Simulation summary

According to GFN1-xTB (tight binding), trigonal In3GaP4 (P3m1) (-1% uniaxial strain along [1-100]) has a strain energy of 0.628 meV per atom and a uniaxial stress (tension positive) of -0.788 GPa.